DFT results

O8 Ti1 Zr3 in I-42m, #121 by HSE06 (remark: doubtful: it includes the strain energy of another functional's geometry) -> E_form -3.47 eV atom⁻¹
MgAu2Al in Cm by PBEsol -> E_form -0.47 eV atom⁻¹
Al1 B1 Ga3 P5 in R3m, #160 by vdW-DF3-opt1 (remark: doubtful: it includes the strain energy of another functional's geometry) -> E_form -0.30 eV atom⁻¹
Ba3 Be1 N2 O1 in P4/mmm, #123 by LDA -> E_form -1.41 eV atom⁻¹
B2 Mo1 Sc1 in Amm2, #38 by RPA@r2SCAN -> E_form -0.61 eV atom⁻¹
Mg1 Ti1 in Cmme, #67 by PET-OMAD-S (machine-learned potential) -> E_form 0.04 eV atom⁻¹
Cr1 Mn1 S6 Ta1 in Cm, #8 by PBEsol (remark: doubtful: it includes the strain energy of another functional's geometry) -> E_form -0.88 eV atom⁻¹
C2 Ta3 V1 in Pm, #6 by PBEsol -> E_form -0.60 eV atom⁻¹
Ag2 Cu1 S4 Sb1 in I-42m, #121 by PET-OMAD-S (machine-learned potential) -> E_form -0.14 eV atom⁻¹
Au1 Br1 Cl1 Cs4 I1 in P2/m, #10 by PBEsol -> E_form -1.43 eV atom⁻¹
Ba2 Cu1 Pd1 in Amm2, #38 by r2SCAN -> E_form -0.30 eV atom⁻¹
Ag1 Au1 La1 Pd1 in R3m, #160 by PBEsol -> E_form -0.53 eV atom⁻¹
Ba1 La3 in P4/mmm, #123 by HSE06 (remark: doubtful: it includes the strain energy of another functional's geometry) -> E_form 0.10 eV atom⁻¹
I6 In1 Lu1 Rb2 in Fm-3m, #225 by LDA (remark: doubtful: it includes the strain energy of another functional's geometry) -> E_form -1.43 eV atom⁻¹
TiIn4N5 in I-4m2 by r2SCAN -> E_form -0.34 eV atom⁻¹
Au1 Bi1 Ca1 Sr1 in F-43m, #216 by HSE06 -> E_form -0.88 eV atom⁻¹